Simulation summary

We ran ωB97M-V//ωB97X-D3(BJ) on F⁻ formation from gaseous FeF(CO)4 by electron-induced ion-pair dissociation, leaving Fe(CO)4⁺ (remark: not checked against measurements; a ground state's spin is unsure) and found that its 0 K thermochemical threshold energy is 7.59 eV.

When the gas-phase dissociative electron attachment e⁻ + 4-NCC6H4NH2 → C7H5N2⁻ (SMILES N#Cc1ccc([NH])cc1) + H (parent molecule: 4-aminobenzonitrile) is calculated with PBE0-D3(BJ)//ωB97X-D3(BJ) (remark: not checked against measurements), the 0 K thermochemical threshold energy is 1.46 eV.

When the gas-phase dissociative electron attachment e⁻ + GaMe(NCO) → Ga(NCO) + CH3⁻ is calculated with B2GP-PLYP-D3(BJ)//ωB97X-D3(BJ) (remark: not checked against measurements), the 0 K thermochemical threshold energy is 0.94 eV.

We ran B2GP-PLYP-D3(BJ)//ωB97X-D3(BJ) on the electron-induced cleavage of a free Co(SiCl3)(CO)2 molecule into neutral Co(CO)2, the SiCl3⁺ fragment ion and 2 outgoing electrons (remark: not checked against measurements; the double hybrid and the other functionals disagree; a ground state's spin is unsure; spin-contaminated) and found that its 0 K thermochemical threshold energy is 9.17 eV.

When the reaction TaF2(OH)(g) + e⁻ → TaF2⁺(g) + OH(g) + 2e⁻ is calculated with CCSD(T)//ωB97X-D3(BJ) (remark: not checked against measurements), the 0 K thermochemical threshold energy is 13.71 eV.

We ran r2SCAN-D4//ωB97X-D3(BJ) on the gas-phase dissociative ionization e⁻ + MoO2Cl2(NHMe2) → MoO2Cl2⁺ + HNMe2 + 2 e⁻ (remark: not checked against measurements) and found that its 0 K thermochemical threshold energy is 12.29 eV.

When O⁻ formation from gaseous NbOF by electron-induced ion-pair dissociation, leaving NbF⁺ is calculated with r2SCAN-D4//ωB97X-D3(BJ) (remark: not checked against measurements), the 0 K thermochemical threshold energy is 13.46 eV.

We ran CCSD(T)//ωB97X-D3(BJ) on the CH2I + F⁻ channel of DEA to gaseous CH2FI (remark: not checked against measurements) and found that its 0 K thermochemical threshold energy is 1.22 eV.

We ran PBE0-D3(BJ)//ωB97X-D3(BJ) on the LaCl + O⁻ channel of DEA to gaseous LaOCl (remark: not checked against measurements; a ground state's spin is unsure) and found that its 0 K thermochemical threshold energy is 6.10 eV.

When the gas-phase dissociative electron attachment e⁻ + SnMeBr3 → SnBr3 + CH3⁻ is calculated with r2SCAN-D4//ωB97X-D3(BJ) (remark: not checked against measurements), the 0 K thermochemical threshold energy is 2.60 eV.

When the gas-phase dissociative electron attachment e⁻ + ZrCl2(OH)2 → ZrCl(OH)2 + Cl⁻ is calculated with PBE0-D3(BJ)//ωB97X-D3(BJ) (remark: not checked against measurements), the 0 K thermochemical threshold energy is 1.49 eV.

When the appearance of H⁺ from gaseous CH2FCN under electron impact (co-products: CHFCN + 2 e⁻) (parent molecule: fluoroacetonitrile) is calculated with CCSD(T)//ωB97X-D3(BJ), the 0 K thermochemical threshold energy is 17.55 eV.

We ran PBE0-D3(BJ)//ωB97X-D3(BJ) on the gas-phase dissociative electron attachment e⁻ + SiI(NMe2)3 → SiI(NMe2)2⁻ + NMe2 (remark: not checked against measurements) and found that its 0 K thermochemical threshold energy is 2.03 eV.

We ran ωB97M-V//ωB97X-D3(BJ) on the gas-phase dissociative electron attachment e⁻ + HNsBu2 → CH3CH2CHNHCH(CH3)CH2CH3 + CH3⁻ (parent molecule: di-sec-butylamine) (remark: not checked against measurements) and found that its 0 K thermochemical threshold energy is 3.37 eV.

When the gas-phase dissociative electron attachment e⁻ + SiMe2F → SiMe2⁻ + F is calculated with r2SCAN-D4//ωB97X-D3(BJ) (remark: not checked against measurements), the 0 K thermochemical threshold energy is 5.12 eV.

We ran r2SCAN-D4//ωB97X-D3(BJ) on the gas-phase dissociative electron attachment e⁻ + Hf(OEt) → Hf + OEt⁻ (remark: not checked against measurements; an atom's spin-orbit lowering may be too small) and found that its 0 K thermochemical threshold energy is 3.61 eV.

We ran ωB97M-V//ωB97X-D3(BJ) on the gas-phase dissociative ionization e⁻ + SiH2(NEtMe) → SiH2⁺ + NEtMe + 2 e⁻ (remark: not checked against measurements) and found that its 0 K thermochemical threshold energy is 11.86 eV.

When the gas-phase dissociative ionization e⁻ + GeH3(NHtBu) → GeH3 + NHtBu⁺ (rearranged) + 2 e⁻ is calculated with ωB97M-V//ωB97X-D3(BJ) (remark: not checked against measurements), the 0 K thermochemical threshold energy is 8.19 eV.

We ran r2SCAN-D4//ωB97X-D3(BJ) on the reaction Ni(NH2)(g) + e⁻ → Ni⁺(g) + NH2⁻(g) + e⁻ (remark: not checked against measurements; the double hybrid and the other functionals disagree) and found that its 0 K thermochemical threshold energy is 10.55 eV.

When the dissociative attachment process e + SF2Br → F + SFBr⁻ in the gas phase is calculated with PBE0-D3(BJ)//ωB97X-D3(BJ) (remark: not checked against measurements), the 0 K thermochemical threshold energy is 0.22 eV.

We ran PBE0-D3(BJ)//ωB97X-D3(BJ) on the gas-phase dissociative ionization e⁻ + HfCl2(OEt) → HfCl2 + OEt⁺ (rearranged) + 2 e⁻ (remark: not checked against measurements) and found that its 0 K thermochemical threshold energy is 11.58 eV.

When the MoCl2 + Cl⁻ channel of DEA to gaseous MoCl3 is calculated with PBE0-D3(BJ)//ωB97X-D3(BJ) (remark: not checked against measurements), the 0 K thermochemical threshold energy is 0.43 eV.

We ran PBE0-D3(BJ)//ωB97X-D3(BJ) on the gas-phase dissociative ionization e⁻ + Ta(NtBu)(NH2)3 → Ta(NtBu)(NH2)2⁺ + NH2 + 2 e⁻ (remark: not checked against measurements) and found that its 0 K thermochemical threshold energy is 10.56 eV.

We ran B2GP-PLYP-D3(BJ)//ωB97X-D3(BJ) on the gas-phase dissociative ionization e⁻ + TiCl3(acac) → TiCl3 + acac⁺ (rearranged) + 2 e⁻ (acac: acetylacetonato) (remark: not checked against measurements) and found that its 0 K thermochemical threshold energy is 12.43 eV.